{"formula": "maricite-type AgMgVO₄", "xc": "r²SCAN+rVV10", "net moment [μB per atom]": 0.0}
{"formula": "K₄Ge₂SiTe₆", "sg": "P1", "xc": "PBEsol", "net moment [μB per atom]": 0.0}
{"formula": "CaIrO3-type Al₂O₃", "xc": "HSE06", "net moment [μB per atom]": 0.0}
{"formula": "PbHgSeCl₂", "sg": "Cmcm", "xc": "r2SCAN", "net moment [μB per atom]": 0.0}